First-principles data

C4Cl3CoO4Pb in R3 (on the lattice of C4Cl3CoO4Sn) was studied in rVV10 (remark: without LO-TO splitting), where its highest optical phonon frequency at Γ equals 2082 cm^-1.
Within DFT (PBEsol), Ba4SbTe2Cl in I4/mmm (remark: without LO-TO splitting) is found to have a highest optical phonon frequency at Γ of 113 cm^-1.